{"compound": "h-BN-like Al0.67Sc0.33N with 8.33% La substitution on the cation sublattice, layers constrained to be planar", "system": "zero external stress, random alloy modelled by one Al28Sc16La4N48 SQS", "method": "r2SCAN+rVV10", "remark": "the same calculation in HSE06 missed its lab check", "computed band-gap energy (counting any defect levels) [eV]": 1.54}
{"compound": "the L12 Al3Sc(111) / 8.1 H atoms per nm² / L12 Al3Sc(111) junction", "system": "listed from the bottom up, close-packed rows parallel, the two leads aligned", "method": "LAK + Landauer transport", "remark": "the same calculation in r2SCAN missed its lab check on sharp joins of pure metals; an idealized interface; a lower structure may exist", "specific resistance [fΩ m²]": 0.838, "mean electron reflection probability [%]": 31.2, "Landauer–Büttiker conductance per unit area [×10¹⁵ S/m²]": 0.3716}
{"compound": "reaction Mo((CH3)3CN)2(N(CH3)2)2* → Mo((CH3)3CN)2(CH3NCH2)(N(CH3)2)* + H* on Mo(110) precovered with 3.4 C2H5 per nm²", "system": "1.75 nm² surface supercell", "method": "RPBE//rev-vdW-DF2", "remark": "the layer rearranges into a higher form than its reference, and a lower one may exist; the reactant is unbound in this method, so this means little", "transition-state energy relative to the adsorbed reactant [eV]": 0.59}
{"compound": "amorphous InGaZnO4 quenched at 270 K/ps", "system": "O atom (bonded to 3 In and 1 Ga at 1.89 to 2.32 Å), pristine structure from quench run 6", "method": "r2SCAN", "remark": "such values missed their lab check; a learned potential made the glass", "nuclear quadrupole coupling constant C_Q of ¹⁷O [MHz]": -4.19, "quadrupolar asymmetry parameter η_Q": 0.13}
{"compound": "C2H4N4 binding to [Ni(H2O)6]²⁺ in water (giving [Ni(C2H4N4)(H2O)5]²⁺ + H2O)", "system": "ligand, in any protonation state: 3-amino-1,2,4-triazole", "method": "ωB97M-V/SMD//B3LYP-D4 with no outer waters", "remark": "this method missed its lab check; the method's mean absolute error on like measurements is 8.1 log units", "log10 of the stability constant at 25 °C": 3.6, "standard Gibbs free energy of reaction at 25 °C [kJ mol⁻¹]": -20.6}
{"compound": "polar o-phase (Pca21) Hf0.5Zr0.5O2 (001) film with 3 layers of metal ions and vacuum on both sides", "system": "c-axis polarization, alternating hafnium and zirconium planes, uptake of 2 H2O per face, negative face gaining 1 H⁺ from the positive face, both per 26 Å² cell", "method": "HSE06 on r2SCAN+rVV10 geometries", "remark": "not checked against measurements; sensitive to the arrangement of H", "ΔE_vac (P+ surface minus P− surface) [eV]": 0.51, "change in ionization potential relative to the bare film (from the bulk VBM, averaged over both surfaces) [eV]": -1.62}
{"compound": "gaseous GeBr4", "system": "name: germanium tetrabromide", "method": "B2GP-PLYP-D3(BJ)//ωB97X-D3(BJ)", "remark": "not checked against measurements", "IE_ad [eV]": 10.25, "vertical electron affinity [eV]": 1.25, "EA_adiab [eV]": 2.20, "anion vertical electron detachment energy (VEDE) [eV]": 3.31}
{"compound": "pristine AlN(10-10)", "system": "surface Al atom (bonded to 3 N, and to F of the adsorbate; 0.1 Å below the adsorbate-free surface's top heavy atom) beside intact adsorbed SF6, adsorption density 1.08 nm⁻²", "method": "r2SCAN ΔSCF on r2SCAN+rVV10 geometries", "remark": "its lab check passed, but had no case like this; at best metastable, as a reacted form is lower", "aluminum 2p3/2 core-electron binding energy shift (ΔCEBE) from the same level in the substrate [eV]": 0.90, "initial-state part of BE(Al 2p3/2) − BE(substrate Al 2p3/2) [eV]": 0.69, "Al 2p3/2 core-level shift from the substrate line (final-state part only) [eV]": 0.21}
{"compound": "gas-phase reaction Mo(N(CH3)2)4 + SiH3NHSiH3 → Mo(N(SiH3)2)(N(CH3)2)3 + HN(CH3)2", "system": "second reactant: a molecular model of an imide bridge; surface modeled: silicon nitride", "method": "transition-state theory with Eckart tunneling on r2SCAN-D4//ωB97X-D3(BJ)", "remark": "not checked against measurements", "log₁₀[k_∞(100 °C)/(cm³ molec⁻¹ s⁻¹)]": -21.6, "log₁₀[k_∞(200 °C)/(cm³ molec⁻¹ s⁻¹)]": -20.5, "log₁₀[k_∞(300 °C)/(cm³ molec⁻¹ s⁻¹)]": -19.6, "log₁₀[k_∞(400 °C)/(cm³ molec⁻¹ s⁻¹)]": -19.0}
{"compound": "MgCp2 adsorbed on bare Ir(111)", "system": "coverage 0.98 × 10¹⁴ cm⁻², molecular state", "method": "vdW-DF2", "remark": "the same calculation in r2SCAN+rVV10 missed its lab check; partly dissociated, with a bond stretched by over 18%", "ΔE_ads (negative means binding) [eV]": -1.02}
{"compound": "bond scission of adsorbed WOI that gives WO* and I* on tungsten (110)", "method": "RPBE//rev-vdW-DF2", "remark": "the top lies below the separated reactants or products", "transition-state energy relative to the adsorbed reactant [eV]": 0.34}
{"compound": "nickel monoaluminide", "space_group": "Pm-3m, No. 221", "system": "phosphorus in an interstitial position, in equilibrium with PH3 and H2 at 1 bar each, compound phases excluded", "method": "r2SCAN+rVV10 on rescaled r2SCAN geometries", "remark": "not checked against measurements", "log10 of the equilibrium concentration of dissolved P in atoms per host atom at 100 °C": -54.0, "log10 of the equilibrium concentration of dissolved P in atoms per host atom at 400 °C": -29.2, "log10 of the equilibrium concentration of dissolved P in atoms per host atom at 800 °C": -17.6}
{"compound": "amorphous In-Ga-Zn oxide (In:Ga:Zn = 3:1:2)", "system": "In atom (bonded to 5 O; 3.50 Å from the defect) at interstitial H (charge -1; as H on metal; nearest metals In at 1.8 Å, Zn at 1.8 Å, In at 2.8 Å, Zn at 2.8 Å and Zn at 3.0 Å)", "method": "r2SCAN", "remark": "not checked against measurements; a learned potential made the glass; usually not the lowest form at this charge; includes a lasting rearrangement of the glass; without the cell's charged background, about 0.2 eV higher per unit of positive charge; with the core hole its sign may differ", "In 1s binding energy shift without final-state effects, relative to the In average in the defect-free film [eV]": 0.04, "initial-state chemical shift of the In 1s XPS binding energy from the same atom's defect-free value [eV]": 0.18}
{"compound": "adsorbed CH3CH(CH3)CH3 on Si-terminated tetragonal WSi2(112)", "method": "r2SCAN+rVV10//rev-vdW-DF2", "remark": "the same calculation in rev-vdW-DF2 missed its lab check on binding energies", "adsorption free energy in the harmonic approximation at 200 °C and 10 Pa [eV]": 0.70, "adsorption free energy in the harmonic approximation at 300 °C and 10 Pa [eV]": 0.92, "adsorption free energy in the harmonic approximation at 400 °C and 10 Pa [eV]": 1.13}
{"compound": "low quartz (silicon dioxide)", "system": "nitrogen-for-oxygen substitution, charge +1, spin 1, about C1 symmetry, nucleus: O with 2 Si at 1.58 to 1.64 Å, 2.69 Å from the atom with the most spin", "method": "HSE06", "remark": "HSE06, which gave the structure, may spread the hole too far", "isotropic hyperfine parameter a for ¹⁷O [MHz]": -0.65, "anisotropic ¹⁷O hyperfine coupling constant b (A∥ = a + 2b) [MHz]": -2.52, "nuclear quadrupole coupling constant of ¹⁷O [MHz]": -5.32, "electric field gradient asymmetry parameter": 0.22, "spin density integrated over the atom's Voronoi cell [electrons]": 0.028, "N_p↑ − N_p↓ in the atom's PAW sphere [electrons]": 0.026}
{"compound": "YCu2Si2", "space_group": "I4/mmm, No. 139", "method": "TASK", "remark": "not checked against measurements", "Sharvin conductance per unit area through the (001) plane [×10¹⁵ S/m²]": 0.457, "Sharvin conductance per unit area through the (100) plane [×10¹⁵ S/m²]": 0.447, "Sharvin conductance per unit area through the (110) plane [×10¹⁵ S/m²]": 0.418, "Sharvin conductance per unit area through the (101) plane [×10¹⁵ S/m²]": 0.452, "Sharvin conductance per unit area through the (111) plane [×10¹⁵ S/m²]": 0.427, "ballistic conductance per area, mean over all planes [×10¹⁵ S/m²]": 0.451}